MnFe2Sb2(PO4)6 (space group R-3); r2SCAN+U; mass density 3.69 g cm⁻³; energy relative to competing phases -4 meV per atom
Cs$_{12}$Ag$_5$BiCuTa$_5$Te$_{20}$Se$_4$ (space group F222); r2SCAN+rVV10; mass density 5.46 g cm⁻³; energy relative to competing phases 59 meV per atom; crystal binding energy relative to isolated atoms 3.57 eV per atom
BiTe$_2$ (space group R$\bar{3}$m); rev-vdW-DF2; mass density 7.63 g cm⁻³; density of states at the Fermi level 0.908 per eV per atom
NaTh$_2$S$_3$ (space group P$\bar{3}$m1); r²SCAN; mass density 6.78 g cm⁻³; energy relative to competing phases -16 meV per atom; crystal binding energy relative to isolated atoms 5.63 eV per atom; density of states at the Fermi level 0.29 per eV per atom
VS (space group Pnma); BEEF-vdW; mass density 4.95 g cm⁻³; energy relative to competing phases 69 meV per atom; density of states at the Fermi level 0.67 per eV per atom [observed: VS (phase not stated): density = 4.89 g/cm³]
Co4Ni5 (space group I4/mmm); r²SCAN; mass density 9.22 g cm⁻³; energy relative to competing phases 23 meV per atom; crystal binding energy relative to isolated atoms 4.68 eV per atom; density of states at the Fermi level 0.93 per eV per atom
Cs3Pt2 (space group R-3); r2SCAN+rVV10; mass density 6.67 g cm⁻³; energy relative to competing phases 195 meV per atom; crystal binding energy relative to isolated atoms 2.86 eV per atom
GeAs2Te4 (space group Pmn21); rev-vdW-DF2; mass density 6.16 g cm⁻³; energy relative to competing phases 3 meV per atom [observed: GeAs2Te4 (trigonal, R-3m): density = 6.26 g/cm³ (X-ray density)]
MnTiO$_4$ (space group P2$_1$/m); r2SCAN+U; mass density 4.30 g cm⁻³; energy relative to competing phases 38 meV per atom
TiV$_2$WO$_{10}$ (space group Pc); r²SCAN; mass density 3.79 g cm⁻³; energy relative to competing phases 1 meV per atom; crystal binding energy relative to isolated atoms 6.22 eV per atom
Cs$_6$W$_2$O$_9$ (space group I4/m); r²SCAN; mass density 5.14 g cm⁻³; energy relative to competing phases 29 meV per atom; crystal binding energy relative to isolated atoms 4.85 eV per atom
Ti$_2$Co$_3$Ni$_3$ (space group Pmmm); r²SCAN; mass density 8.13 g cm⁻³; energy relative to competing phases 22 meV per atom; crystal binding energy relative to isolated atoms 5.00 eV per atom; density of states at the Fermi level 0.32 per eV per atom
NaGdIn$_{11}$Al$_3$F$_{24}$ (space group Cmmm); r²SCAN; mass density 4.81 g cm⁻³; energy relative to competing phases 168 meV per atom; crystal binding energy relative to isolated atoms 4.19 eV per atom
NaTa7Ge7Sb7 (space group P4/nmm); r2SCAN+rVV10; mass density 10.21 g cm⁻³; crystal binding energy relative to isolated atoms 5.12 eV per atom; density of states at the Fermi level 0.35 per eV per atom
matlockite-type PbIF; vdW-DF3-opt2; mass density 7.40 g cm⁻³; energy relative to competing phases -17 meV per atom
LiIrO$_4$ (space group Cmmm); r²SCAN; mass density 6.81 g cm⁻³; energy relative to competing phases 99 meV per atom; crystal binding energy relative to isolated atoms 4.32 eV per atom
CsCl-type LuIr; r²SCAN; mass density 16.43 g cm⁻³; energy relative to competing phases -99 meV per atom; crystal binding energy relative to isolated atoms 6.74 eV per atom; density of states at the Fermi level 0.31 per eV per atom
HfTi$_2$Os (space group Fm$\bar{3}$m); r²SCAN; mass density 11.53 g cm⁻³; energy relative to competing phases 209 meV per atom; crystal binding energy relative to isolated atoms 6.19 eV per atom; density of states at the Fermi level 1.00 per eV per atom
Mg$_{31}$HgSe$_{31}$ (space group P4mm); r2SCAN+rVV10; mass density 4.37 g cm⁻³; energy relative to competing phases 27 meV per atom; crystal binding energy relative to isolated atoms 3.65 eV per atom
PbCo7F16 (space group I422); r2SCAN+U; mass density 5.62 g cm⁻³; energy relative to competing phases 78 meV per atom
Ti2TaAu2N2 (space group R-3m); r²SCAN; mass density 12.52 g cm⁻³; crystal binding energy relative to isolated atoms 5.80 eV per atom; density of states at the Fermi level 0.526 per eV per atom
LaYPd$_6$ (space group P4/mmm); r²SCAN; mass density 10.08 g cm⁻³; energy relative to competing phases -1 meV per atom; crystal binding energy relative to isolated atoms 4.93 eV per atom; density of states at the Fermi level 0.25 per eV per atom
BiSn$_2$Te$_4$ (space group R$\bar{3}$m); r2SCAN+rVV10; mass density 6.89 g cm⁻³; energy relative to competing phases 12 meV per atom; crystal binding energy relative to isolated atoms 3.04 eV per atom; density of states at the Fermi level 0.40 per eV per atom
MnPd$_5$Hg$_2$ (space group C2/m); r²SCAN; mass density 12.63 g cm⁻³; energy relative to competing phases 23 meV per atom; crystal binding energy relative to isolated atoms 3.36 eV per atom; density of states at the Fermi level 0.36 per eV per atom